Computed values

compound, symmetry, method, "near-Fermi-level density of states (DOS, window half-width ≈ 0.2 eV) [states/eV per atom]"
CaLaPd, "Cmcm, orthorhombic", BEEF-vdW, 0.945
LiSc2AuO2Te2, "P-4m2, tetragonal", LDA, 0.115